Simulation summary

a shorted capacitor of wurtzite AlN (0001) between O-ended RuO2(101) electrodes (8 cation planes thick, rutile RuO2 strained to fit the film, single domain, polarized from bottom to top, with one N moved from the film's outermost layer into the electrode at the bottom interface, one per 50 Å², neutral cell) was studied in PBEsol on r2SCAN+rVV10 geometries (remark: not checked against measurements; an electrode reconstructed; the vacancy moved or changed its form; the defect may be spread over several sites), where its N transfer energy from the film into the electrode equals -1.30 eV.